First-principles data

| compound | symmetry | case | functional | remark | result |
|---|---|---|---|---|---|
| IrAl3 | P63/mmc | unsupported 1.49-nm-thick nanosheet with (11-20) faces, made, 7 atomic layers thick, [0001] transport direction, T = 300 K | RPBE on rescaled r2SCAN geometries | not checked against measurements | ballistic conductance per unit width 4.05 G₀/nm; conductance per unit cross-section in the ballistic limit 0.207 ×10¹⁵ S/m²; area-normalized ballistic conductance relative to bulk 0.550; conductivity normalised by its bulk value at the same constant τ 0.482 |
| ZrSi2 | Cmcm | unsupported 0.55-nm-thick nanosheet with (001) faces, made, 3 atomic layers thick, [1-10] transport direction, T = 300 K | PBEsol + non-self-consistent spin-orbit coupling on rescaled r2SCAN geometries | not checked against measurements | width-normalized ballistic conductance at ΔEF = -0.2 eV 3.63 G₀/nm; width-normalized ballistic conductance at ΔEF = -0.1 eV 3.65 G₀/nm; width-normalized ballistic conductance at ΔEF = +0.1 eV 3.46 G₀/nm; width-normalized ballistic conductance at ΔEF = +0.2 eV 2.81 G₀/nm |
| Cu2Al3 | P-3m1 | free-standing 0.61 nm thick (11-20) film, 3 atomic layers, 300 K, current along [0001] | PBEsol on rescaled r2SCAN geometries | not checked against measurements | width-normalized ballistic conductance at ΔEF = -0.2 eV 4.34 G₀/nm; width-normalized ballistic conductance at ΔEF = -0.1 eV 4.40 G₀/nm; width-normalized ballistic conductance at ΔEF = +0.1 eV 4.62 G₀/nm; width-normalized ballistic conductance at ΔEF = +0.2 eV 5.05 G₀/nm |
| TaSi2 | P6222 | unsupported 0.66-nm-thick nanosheet with (0001) faces, made, 3 atomic layers thick, [10-10] transport direction, T = 300 K | r2SCAN | not checked against measurements | width-normalized ballistic conductance at ΔEF = -0.2 eV 6.62 G₀/nm; width-normalized ballistic conductance at ΔEF = -0.1 eV 6.75 G₀/nm; width-normalized ballistic conductance at ΔEF = +0.1 eV 5.54 G₀/nm; width-normalized ballistic conductance at ΔEF = +0.2 eV 5.33 G₀/nm |
| AlPt | P213 | unsupported 3.1-nm-thick nanosheet with (110) faces, made, conduction along [001] at 300 K, slab of 54 atomic layers cleaved to leave Al 0.65 Å above the underlying Al/Pt plane on each face | RPBE on rescaled r2SCAN geometries | not checked against measurements | width-normalized ballistic conductance at ΔEF = -0.2 eV 12.3 G₀/nm; width-normalized ballistic conductance at ΔEF = -0.1 eV 10.2 G₀/nm; width-normalized ballistic conductance at ΔEF = +0.1 eV 9.78 G₀/nm; width-normalized ballistic conductance at ΔEF = +0.2 eV 9.03 G₀/nm |
| PtAl2 | Fm-3m | free-standing 2.92 nm thick (110) film, 14 atomic layers, 300 K, current along [001] | PBEsol + non-self-consistent spin-orbit coupling on rescaled r2SCAN geometries | not checked against measurements | ballistic conductance per unit width 21.5 G₀/nm; conductance per unit cross-section in the ballistic limit 0.571 ×10¹⁵ S/m²; area-normalized ballistic conductance relative to bulk 0.657; conductivity normalised by its bulk value at the same constant τ 0.443 |
| Cu3Al | Pmmn | free-standing 1.16 nm thick (010) film, with the a axis shorter than b, 9 atomic layers, both faces Al/Cu-terminated, 300 K, current along [001] | PBEsol on rescaled r2SCAN geometries | not checked against measurements | width-normalized ballistic conductance at ΔEF = -0.2 eV 13.8 G₀/nm; width-normalized ballistic conductance at ΔEF = -0.1 eV 14.0 G₀/nm; width-normalized ballistic conductance at ΔEF = +0.1 eV 11.0 G₀/nm; width-normalized ballistic conductance at ΔEF = +0.2 eV 12.1 G₀/nm |
| NbP | I41md | unsupported 0.67-nm-thick nanosheet with (100) faces, made, slab of 4 atomic layers, ordered O adlayer (2.6 atoms/nm²) on the top surface, 300 K, transport along [001] | RPBE on rescaled r2SCAN geometries | not checked against measurements; functionals differ widely on its moments | ballistic conductance per unit width 1.93 G₀/nm; conductance per unit cross-section in the ballistic limit 0.222 ×10¹⁵ S/m²; area-normalized ballistic conductance relative to bulk 8.43; conductivity normalised by its bulk value at the same constant τ 6.51; ballistic conductance relative to the clean film along the same crystal direction 0.811 |
| Ni | Fm-3m | free-standing 1.2 nm thick (111) film, 6 atomic layers, 300 K, current along [1-21] | RPBE on rescaled PBEsol geometries | not checked against measurements | width-normalized ballistic conductance at ΔEF = -0.2 eV 23.6 G₀/nm; width-normalized ballistic conductance at ΔEF = -0.1 eV 23.3 G₀/nm; width-normalized ballistic conductance at ΔEF = +0.1 eV 24.2 G₀/nm; width-normalized ballistic conductance at ΔEF = +0.2 eV 21.6 G₀/nm |
| Os | P63/mmc | free-standing 1.08 nm thick (0001) film, 5 atomic layers, with 7.7 H atoms/nm² adsorbed in an ordered layer on the top face, 300 K, current along [1-100] | PBEsol on rescaled r2SCAN geometries | not checked against measurements | ballistic conductance per unit width 20.2 G₀/nm; conductance per unit cross-section in the ballistic limit 1.45 ×10¹⁵ S/m²; area-normalized ballistic conductance relative to bulk 1.28; conductivity normalised by its bulk value at the same constant τ 0.906; ballistic conductance relative to the clean film along the same crystal direction 0.918 |
| AlOs | Pm-3m | unsupported 0.45-nm-thick nanosheet with (100) faces, made, 3 atomic layers, Al-terminated on both sides, T = 300 K, transport along [010] | PBEsol on rescaled r2SCAN geometries | not checked against measurements; the relaxation wasn't fully converged | ballistic conductance per unit width 3.72 G₀/nm; conductance per unit cross-section in the ballistic limit 0.641 ×10¹⁵ S/m²; area-normalized ballistic conductance relative to bulk 0.507; conductivity normalised by its bulk value at the same constant τ 0.308; majority-spin fraction of the ballistic conductance 70 % |
| Al2Cu | I4/mcm | unsupported 0.8-nm-thick nanosheet with (100) faces, made, 8-layer slab, Al-terminated on both sides, outermost Al–Al interlayer spacing 1.09 Å before relaxation, ordered O adlayer on the top surface at 3.5 atoms/nm², transport along [010] at 300 K | r2SCAN | not checked against measurements; partly reconstructed from the ideal cut | ballistic conductance per unit width 5.69 G₀/nm; conductance per unit cross-section in the ballistic limit 0.551 ×10¹⁵ S/m²; area-normalized ballistic conductance relative to bulk 0.594; conductivity normalised by its bulk value at the same constant τ 0.478; ballistic conductance relative to the clean film along the same crystal direction 0.730 |
| CoSi | P213 | free-standing 0.66 nm thick (100) film, 12 atomic layers, both faces Co/Si-terminated and cut 0.87 Å above the next Co/Si layer, with 5.2 Cl atoms/nm² adsorbed in an ordered layer on the top face, 300 K, current along the more conductive in-plane <100> axis | r2SCAN | not checked against measurements; a lower magnetic state may have been missed; magnetic here, unlike the bulk, perhaps spuriously; functionals differ widely on its moments; very sensitive to the Fermi level | width-normalized ballistic conductance at ΔEF = -0.2 eV 1.94 G₀/nm; width-normalized ballistic conductance at ΔEF = -0.1 eV 1.58 G₀/nm; width-normalized ballistic conductance at ΔEF = +0.1 eV 2.04 G₀/nm; width-normalized ballistic conductance at ΔEF = +0.2 eV 2.41 G₀/nm |
| TaAs | I41md | unsupported 1.17-nm-thick nanosheet with (001) faces, made, 8-atomic-layer asymmetric slab, ordered F adsorption on the Ta-terminated top side at 8.4 × 10¹⁴ atoms/cm², 300 K, conduction along the low-conductance in-plane <100> axis | PBEsol on rescaled r2SCAN geometries | not checked against measurements | ballistic conductance per unit width 3.56 G₀/nm; conductance per unit cross-section in the ballistic limit 0.237 ×10¹⁵ S/m²; area-normalized ballistic conductance relative to bulk 5.85; conductivity normalised by its bulk value at the same constant τ 3.85 |
| Pd2Al3 | P-3m1 | free-standing 0.8 nm thick (10-10) film, 7 atomic layers, both faces Al-terminated, 300 K, current along [0001] | PBEsol on rescaled r2SCAN geometries | not checked against measurements | width-normalized ballistic conductance at ΔEF = -0.2 eV 3.36 G₀/nm; width-normalized ballistic conductance at ΔEF = -0.1 eV 3.37 G₀/nm; width-normalized ballistic conductance at ΔEF = +0.1 eV 3.14 G₀/nm; width-normalized ballistic conductance at ΔEF = +0.2 eV 3.40 G₀/nm |
| OsSi | Pm-3m | unsupported 0.76-nm-thick nanosheet with (111) faces, made, 9 atomic layers, Si-terminated on both sides, T = 300 K, transport along [1-21] | r2SCAN | not checked against measurements | ballistic conductance per unit width 6.12 G₀/nm; conductance per unit cross-section in the ballistic limit 0.620 ×10¹⁵ S/m²; area-normalized ballistic conductance relative to bulk 1.34; conductivity normalised by its bulk value at the same constant τ 0.767 |